Calculated properties

Hf-La-Al-O-N glass (cation ratio Hf:La:Al = 50:34:16, N/(N+O) = 0.21)
functional: r2SCAN+rVV10
remark: a learned potential made the glass
specific heat capacity in the harmonic approximation at 100 K: 0.136 kJ/(kg K)
specific heat capacity in the harmonic approximation at 150 K: 0.196 kJ/(kg K)
specific heat capacity in the harmonic approximation at 200 K: 0.242 kJ/(kg K)
specific heat capacity in the harmonic approximation at 250 K: 0.276 kJ/(kg K)
specific heat capacity in the harmonic approximation at 300 K: 0.300 kJ/(kg K)
specific heat capacity in the harmonic approximation at 400 K: 0.332 kJ/(kg K)

HfSiAlOx glass (Hf:Si:Al = 40:32:28)
functional: r2SCAN+rVV10
remark: a learned potential made the glass
mass density (ρ): 5.525 g/cm3
Young's modulus of elasticity: 111.682 GPa
average cation coordination number: 5.024
mean nearest-neighbour bond distance: 1.907 Å
energy of formation ΔEf: -3.307 eV atom⁻¹

SiNaBOx glass (Si:Na:B = 65:30:5)
functional: r2SCAN+rVV10
remark: a learned potential made the glass
average B Born effective charge Z*: 2.08 e
average Na Born effective charge Z*: 1.07 e
average O Born effective charge Z*: -1.61 e
average Si Born effective charge Z*: 3.12 e

Si-Al-Y-Ti-O-N glass (cation ratio Si:Al:Y:Ti = 59:29:7:5, N/(N+O) = 0.28)
functional: a learned potential
mass density (ρ): 2.911 g/cm3
atomic density: 78.953 atoms/nm³
average cation coordination number: 4.279

GaO glass (atomic ratio Ga:O = 40:60), oxygen vacancy defect (Vac_{O}), avg. over sites
functional: DFT-HSE06
remark: this method missed its lab check; a learned potential made the glass
Et − EV, vertical transition -1 → 0: 2.69 eV
Ec − E_vert(-1→0): 1.07 eV
Et − EV, vertical transition -2 → -1: 2.79 eV
Ec − E_vert(-2→-1): 0.98 eV

In-Zn-O glass (cation ratio In:Zn = 50:50)
functional: r2SCAN+rVV10
remark: a learned potential made the glass
mass density (ρ): 6.392 g/cm3
Young's modulus of elasticity: 101.984 GPa
average cation coordination number: 4.833
mean nearest-neighbour bond distance: 2.084 Å
energy of formation ΔEf: -1.676 eV atom⁻¹

InGeSnSiOx glass (In:Ge:Sn:Si = 43:22:19:16)
functional: r2SCAN+rVV10
remark: a learned potential made the glass
average Ge Born effective charge Z*: 3.44 e
average In Born effective charge Z*: 3.31 e
average O Born effective charge Z*: -1.95 e
average Si Born effective charge Z*: 3.30 e
average Sn Born effective charge Z*: 3.96 e

Sn/Ga-doped In2O3 glass (17 cation % Sn and 6 cation % Ga)
functional: r2SCAN+rVV10
remark: a learned potential made the glass
amorphous limit of thermal conductivity (Cahill–Pohl) at 300 K: 0.88 W m-1 K-1
high-temperature amorphous limit of thermal conductivity (Cahill–Pohl): 0.97 W m-1 K-1
longitudinal acoustic velocity: 4.80 km s⁻¹
shear wave velocity: 2.45 km s⁻¹

non-crystalline W–Ti–Al (63 at.% W, 19 at.% Ti and 18 at.% Al)
functional: DFT-r2SCAN
remark: a learned potential made the glass; some cells are partly ordered; this method failed its lab check
total thermal conductivity at 100 K: 1.87 W m-1 K-1
total thermal conductivity at 150 K: 2.66 W m-1 K-1
total thermal conductivity at 200 K: 3.42 W m-1 K-1
total thermal conductivity at 250 K: 4.17 W m-1 K-1
total thermal conductivity at 400 K: 6.42 W m-1 K-1
total thermal conductivity at 500 K: 7.95 W m-1 K-1

amorphous Ti88La12 oxide
functional: r2SCAN+rVV10
remark: a learned potential made the glass; this method failed its lab check; its conductivities tend to be low
thermal conductivity (Allen-Feldman, 600 K): 1.28 W m-1 K-1

SiNO glass (atomic ratio Si:N:O = 36.4:18.2:45.5), hydrogen replacing oxygen (H_{O}), avg. over sites, EF = 0 at the VBM, H2 and O2 molecule references
functional: DFT-r2SCAN
remark: the same calculation in HSE06 failed its lab check in oxides; a learned potential made the glass
ΔEf (charge state +1): 4.13 eV
ΔEf (charge state 0): 6.09 eV
ΔEf (charge state -1): 8.51 eV

AlLaYTiOx glass (Al:La:Y:Ti = 50:30:13:7)
functional: r2SCAN+rVV10
remark: a learned potential made the glass
mass density (ρ): 4.607 g/cm3
Young's modulus of elasticity: 99.670 GPa
average cation coordination number: 5.455
mean nearest-neighbour bond distance: 2.161 Å
energy of formation ΔEf: -3.494 eV atom⁻¹